Fr2KYCl6 (Fm-3m) was studied in the Bethe-Salpeter equation (on r2SCAN's bands), where its lowest singlet exciton binding energy from the Bethe–Salpeter equation equals 1.972 eV, its E(first bright exciton) − E(S$_1$) equals 380 meV, its total oscillator strength of the lowest bright exciton equals 1.76 per nm³, its first bright exciton's oscillator strength in its most strongly absorbed polarisation equals 1.8 per nm³ and its exciton singlet–triplet splitting equals 187.8 meV.

InHf$_2$NbO$_8$ (P1, #1) was studied in the Bethe-Salpeter equation (on r2SCAN's bands), where its lowest singlet exciton binding energy from the Bethe–Salpeter equation equals 0.598 eV, its E(first bright exciton) − E(S$_1$) equals 159 meV, its total oscillator strength of the lowest bright exciton equals 0.24 per nm³, its first bright exciton's oscillator strength in its most strongly absorbed polarisation equals 0.7 per nm³ and its exciton singlet–triplet splitting equals 104.3 meV.

TiO$_2$(B) (C2/m, #12) was studied in the Bethe-Salpeter equation (on r2SCAN's bands), where its lowest singlet exciton binding energy from the Bethe–Salpeter equation equals 0.729 eV, its E(first bright exciton) − E(S$_1$) equals 8 meV, its total oscillator strength of the lowest bright exciton equals 0.43 per nm³, its first bright exciton's oscillator strength in its most strongly absorbed polarisation equals 1.3 per nm³ and its exciton singlet–triplet splitting equals 38.5 meV. In experiments on TiO2 (rutile, P42/mnm), the exciton binding energy is 4 meV.

Within the Bethe-Salpeter equation (on r2SCAN's bands), LiGaSi$_2$O$_6$ (P2$_1$/c, #14) is found to have a lowest singlet exciton binding energy from the Bethe–Salpeter equation of 0.641 eV, an E(first bright exciton) − E(S$_1$) of 90 meV, an E(first non-dark singlet) − E(S$_1$) of 90 meV, a total oscillator strength of the lowest bright exciton of 0.35 per nm³, a first bright exciton's oscillator strength in its most strongly absorbed polarisation of 1.0 per nm³ and an exciton singlet–triplet splitting of 110.5 meV.

SrLaTaO$_5$ (C2, #5) (gap: HSE06) was studied in the Bethe-Salpeter equation (on r2SCAN's bands), where its lowest singlet exciton binding energy from the Bethe–Salpeter equation equals 0.758 eV and its exciton singlet–triplet splitting equals 84.9 meV.

Within the Bethe-Salpeter equation (on r2SCAN's bands), trigonal Li$_2$ZrF$_6$ is found to have a lowest singlet exciton binding energy from the Bethe–Salpeter equation of 3.351 eV and an exciton singlet–triplet splitting of 253.6 meV.

barite (BaSO$_4$) was studied in the Bethe-Salpeter equation (on r2SCAN's bands), where its lowest singlet exciton binding energy from the Bethe–Salpeter equation equals 1.245 eV, its E(first bright exciton) − E(S$_1$) equals 23 meV, its E(first non-dark singlet) − E(S$_1$) equals 23 meV, its total oscillator strength of the lowest bright exciton equals 0.44 per nm³ and its first bright exciton's oscillator strength in its most strongly absorbed polarisation equals 1.3 per nm³.

Within the Bethe-Salpeter equation (on r2SCAN's bands), MgHfO$_3$ (R3c, #161) is found to have a lowest singlet exciton binding energy from the Bethe–Salpeter equation of 1.038 eV, an E(first bright exciton) − E(S$_1$) of 35 meV, a total oscillator strength of the lowest bright exciton of 0.52 per nm³, a first bright exciton's oscillator strength in its most strongly absorbed polarisation of 1.6 per nm³ and an exciton singlet–triplet splitting of 75.2 meV.

monoclinic Li$_2$CO$_3$ was studied in the Bethe-Salpeter equation (on r2SCAN's bands), where its lowest singlet exciton binding energy from the Bethe–Salpeter equation equals 3.877 eV and its exciton singlet–triplet splitting equals 299.0 meV.

MgPtO$_3$ (R-3, #148) (gap: HSE06) was studied in the Bethe-Salpeter equation (on r2SCAN's bands), where its lowest singlet exciton binding energy from the Bethe–Salpeter equation equals 1.172 eV, its E(first bright exciton) − E(S$_1$) equals 147 meV, its total oscillator strength of the lowest bright exciton equals 0.12 per nm³, its first bright exciton's oscillator strength in its most strongly absorbed polarisation equals 0.2 per nm³ and its exciton singlet–triplet splitting equals 369.4 meV.

AcICl$_3$ (P2$_1$, #4) (gap: HSE06) was studied in the Bethe-Salpeter equation (on r2SCAN's bands), where its lowest singlet exciton binding energy from the Bethe–Salpeter equation equals 0.980 eV and its exciton singlet–triplet splitting equals 466.1 meV.

Within the Bethe-Salpeter equation (on r2SCAN's bands), LiBO2 (Pna21) is found to have a lowest singlet exciton binding energy from the Bethe–Salpeter equation of 1.419 eV, an E(first bright exciton) − E(S$_1$) of 201 meV, an E(first non-dark singlet) − E(S$_1$) of 201 meV and an exciton singlet–triplet splitting of 258.0 meV.

Within the Bethe-Salpeter equation (on r2SCAN's bands), KLi2TaO4 (Ama2) (gap: HSE06) is found to have a lowest singlet exciton binding energy from the Bethe–Salpeter equation of 1.192 eV and an exciton singlet–triplet splitting of 364.5 meV.

alpha-quartz SiO$_2$ (P3$_2$21, #154) was studied in the Bethe-Salpeter equation (on r2SCAN's bands), where its lowest singlet exciton binding energy from the Bethe–Salpeter equation equals 1.229 eV, its E(first bright exciton) − E(S$_1$) equals 1046 meV, its E(first non-dark singlet) − E(S$_1$) equals 0.000 meV and its exciton singlet–triplet splitting equals 246.4 meV. Experiment gives SiO2 (P3221) an exciton binding energy of 0.6 eV (α-quartz, single crystal, approximate, absorption edge minus first exciton peak).

LiBaSF (P4/nmm, #129) was studied in the Bethe-Salpeter equation (on r2SCAN's bands), where its lowest singlet exciton binding energy from the Bethe–Salpeter equation equals 0.628 eV, its E(first bright exciton) − E(S$_1$) equals 212 meV, its total oscillator strength of the lowest bright exciton equals 1.03 per nm³, its first bright exciton's oscillator strength in its most strongly absorbed polarisation equals 1.5 per nm³ and its exciton singlet–triplet splitting equals 76.0 meV.

Within the Bethe-Salpeter equation (on r2SCAN's bands), double perovskite Ba$_2$YSbO$_6$ (gap: HSE06) is found to have a lowest singlet exciton binding energy from the Bethe–Salpeter equation of 0.556 eV, an E(first non-dark singlet) − E(S$_1$) of 490 meV and an exciton singlet–triplet splitting of 230.6 meV.

Within the Bethe-Salpeter equation (on r2SCAN's bands), NaH$_2$P$_3$O$_6$F$_6$ (C2/c, #15) is found to have a lowest singlet exciton binding energy from the Bethe–Salpeter equation of 2.130 eV, an E(first bright exciton) − E(S$_1$) of 82 meV, an E(first non-dark singlet) − E(S$_1$) of 7 meV, a total oscillator strength of the lowest bright exciton of 0.25 per nm³, a first bright exciton's oscillator strength in its most strongly absorbed polarisation of 0.7 per nm³ and an exciton singlet–triplet splitting of 399.6 meV.

double perovskite LiBa$_2$ReO$_6$ (gap: G0W0) was studied in the Bethe-Salpeter equation (on r2SCAN's bands), where its lowest singlet exciton binding energy from the Bethe–Salpeter equation equals 1.115 eV, its E(first bright exciton) − E(S$_1$) equals 559 meV, its E(first non-dark singlet) − E(S$_1$) equals 559 meV, its total oscillator strength of the lowest bright exciton equals 1.15 per nm³, its first bright exciton's oscillator strength in its most strongly absorbed polarisation equals 1.2 per nm³ and its exciton singlet–triplet splitting equals 479.8 meV.

Within the Bethe-Salpeter equation (on r2SCAN's bands), cubic perovskite CsCaCl$_3$ (Pm-3m, #221) is found to have a lowest singlet exciton binding energy from the Bethe–Salpeter equation of 1.395 eV, an E(first bright exciton) − E(S$_1$) of 94 meV, a total oscillator strength of the lowest bright exciton of 10.08 per nm³ and a first bright exciton's oscillator strength in its most strongly absorbed polarisation of 10.1 per nm³.

Within the Bethe-Salpeter equation (on r2SCAN's bands), KSiBO$_4$ (I-4, #82) (gap: HSE06) is found to have a lowest singlet exciton binding energy from the Bethe–Salpeter equation of 0.999 eV and an exciton singlet–triplet splitting of 117.7 meV.

LiNbO2 (P63/mmc) was studied in the Bethe-Salpeter equation (on r2SCAN's bands), where its lowest singlet exciton binding energy from the Bethe–Salpeter equation equals 0.181 eV, its E(first bright exciton) − E(S$_1$) equals 0.000 meV, its E(first non-dark singlet) − E(S$_1$) equals 0.000 meV, its total oscillator strength of the lowest bright exciton equals 1.98 per nm³, its first bright exciton's oscillator strength in its most strongly absorbed polarisation equals 3.0 per nm³ and its exciton singlet–triplet splitting equals 56.3 meV.

Within the Bethe-Salpeter equation (on r2SCAN's bands), Cs$_3$Sn$_3$SiCl$_{13}$ (P-3, #147) is found to have a lowest singlet exciton binding energy from the Bethe–Salpeter equation of 1.877 eV, an E(first bright exciton) − E(S$_1$) of 49 meV, an E(first non-dark singlet) − E(S$_1$) of 49 meV, a total oscillator strength of the lowest bright exciton of 0.33 per nm³, a first bright exciton's oscillator strength in its most strongly absorbed polarisation of 0.5 per nm³ and an exciton singlet–triplet splitting of 1308.3 meV.

Within the Bethe-Salpeter equation (on r2SCAN's bands), cristobalite-type BPO$_4$ is found to have a lowest singlet exciton binding energy from the Bethe–Salpeter equation of 1.386 eV, an E(first bright exciton) − E(S$_1$) of 676 meV and an exciton singlet–triplet splitting of 457.4 meV.

Cl6 Fr2 Na1 Sb1 (Fm3̄m, no. 225) was studied in the Bethe-Salpeter equation (on r2SCAN's bands), where its lowest singlet exciton binding energy from the Bethe–Salpeter equation equals 0.826 eV, its E(first bright exciton) − E(S$_1$) equals 0.000 meV, its E(first non-dark singlet) − E(S$_1$) equals 0.000 meV, its total oscillator strength of the lowest bright exciton equals 2.85 per nm³, its first bright exciton's oscillator strength in its most strongly absorbed polarisation equals 2.9 per nm³ and its exciton singlet–triplet splitting equals 1035.2 meV.

Within the Bethe-Salpeter equation (on r2SCAN's bands), Na$_2$AgBr$_3$ (P-3m1, #164) (gap: HSE06) is found to have a lowest singlet exciton binding energy from the Bethe–Salpeter equation of 0.480 eV and an exciton singlet–triplet splitting of 52.6 meV.

Within the Bethe-Salpeter equation (on r2SCAN's bands), CdS$_2$O$_7$ (P2$_1$, #4) is found to have a lowest singlet exciton binding energy from the Bethe–Salpeter equation of 1.262 eV, an E(first bright exciton) − E(S$_1$) of 493 meV, an E(first non-dark singlet) − E(S$_1$) of 65 meV, a total oscillator strength of the lowest bright exciton of 0.25 per nm³, a first bright exciton's oscillator strength in its most strongly absorbed polarisation of 0.8 per nm³ and an exciton singlet–triplet splitting of 193.0 meV.

AgAuF4 (I4/mcm) (gap: HSE06) was studied in the Bethe-Salpeter equation (on r2SCAN's bands), where its lowest singlet exciton binding energy from the Bethe–Salpeter equation equals 0.957 eV, its E(first bright exciton) − E(S$_1$) equals 349 meV, its total oscillator strength of the lowest bright exciton equals 0.46 per nm³, its first bright exciton's oscillator strength in its most strongly absorbed polarisation equals 0.7 per nm³ and its exciton singlet–triplet splitting equals 398.5 meV.

Within the Bethe-Salpeter equation (on r2SCAN's bands), Cs$_2$Tl$_4$SbF$_9$ (P1, #1) (gap: HSE06) is found to have a lowest singlet exciton binding energy from the Bethe–Salpeter equation of 0.630 eV, an E(first bright exciton) − E(S$_1$) of 0.000 meV and an exciton singlet–triplet splitting of 199.4 meV.

Within the Bethe-Salpeter equation (on r2SCAN's bands), Ba2LuTaO6 (Fm-3m) is found to have a lowest singlet exciton binding energy from the Bethe–Salpeter equation of 0.651 eV, an E(first non-dark singlet) − E(S$_1$) of 133 meV and an exciton singlet–triplet splitting of 132.4 meV.

Within the Bethe-Salpeter equation (on r2SCAN's bands), Li$_2$Ba$_2$BeSi$_5$O$_{14}$ (C2, #5) (gap: G0W0) is found to have a lowest singlet exciton binding energy from the Bethe–Salpeter equation of 0.829 eV, a total oscillator strength of the lowest bright exciton of 0.32 per nm³, a first bright exciton's oscillator strength in its most strongly absorbed polarisation of 1.0 per nm³ and an exciton singlet–triplet splitting of 131.1 meV.

Within the Bethe-Salpeter equation (on r2SCAN's bands), PbLuO$_2$F (Pnma, #62) (gap: HSE06) is found to have a lowest singlet exciton binding energy from the Bethe–Salpeter equation of 0.457 eV, an E(first bright exciton) − E(S$_1$) of 6 meV, a total oscillator strength of the lowest bright exciton of 3.09 per nm³, a first bright exciton's oscillator strength in its most strongly absorbed polarisation of 9.3 per nm³ and an exciton singlet–triplet splitting of 212.0 meV.

Within the Bethe-Salpeter equation (on r2SCAN's bands), BaAl$_2$Se$_2$S$_2$ (C2, #5) is found to have a lowest singlet exciton binding energy from the Bethe–Salpeter equation of 0.360 eV, an E(first bright exciton) − E(S$_1$) of 0.000 meV, an E(first non-dark singlet) − E(S$_1$) of 0.000 meV, a total oscillator strength of the lowest bright exciton of 0.19 per nm³ and a first bright exciton's oscillator strength in its most strongly absorbed polarisation of 0.6 per nm³.